We ran DFT-r2SCAN on zinc-blende Al0.75Sc0.25N co-doped with 2.08% Hf on the cation sublattice and 2.08% C on the anion sublattice (stress-free, Al35Sc12HfCN47 SQS supercell, one configuration) (remark: not checked against measurements) and found that its lattice constant a is 4.513 Å.
We ran DFT-r2SCAN on Be-Ti co-doped h-BN-like AlN (8.33% Be, 8.33% Ti of cation sites), constrained to be planar (stress-free, Al40Be4Ti4N48 SQS supercell, one configuration) (remark: not checked against measurements) and found that its lattice constant a is 3.275 Å and its lattice constant c is 4.192 Å.
When layered hexagonal phase of Al0.75Sc0.25N with silicon on 6.25% of the cation sites and a compensating cation-vacancy concentration of 2.08% of those sites, constrained to stay flat (Al32Sc12Si3N48 SQS supercell, one configuration, coherent with wurtzite (0001) at -3% biaxial strain) is calculated with DFT-r2SCAN (remark: not checked against measurements), the lattice constant a is 3.119 Å and the lattice constant c is 4.763 Å.
When perovskite-phase KTaO3 with Nb occupying 6 of the Ta sites in 8 formula units (one quasirandom supercell, relaxed to zero stress, Cm, pseudocubic axes chosen so that a ≤ b ≤ c) is calculated with r2SCAN+rVV10 (remark: not checked against measurements; one mode may be slightly unstable), the lattice constant a is 3.996 Å, the lattice constant b is 3.996 Å, the lattice constant c is 4.004 Å, the volume per formula unit is 63.96 Å³, the mean bond angle at the anions that join octahedra is 173.2 degrees and the largest deviation of a cell angle from 90° is 0.1 degrees.